Calculated properties

With r²SCAN, we obtain for KTl3Cr2V2F12 (space group P-4m2) a shear modulus G of 26 GPa and a Young modulus of 70 GPa.